Computed values

Task: estimate the HSE06 hybrid DFT result for rhombohedral Bi₂GeSe₄ in R-3m, no. 166.
Answer: theoretical Eg 0.86 eV

Q: What does DD-RSH-CAM with spin-orbit coupling give for Mg4CdS5 in P3m1?
A: The theoretical Eg is 4.21 eV.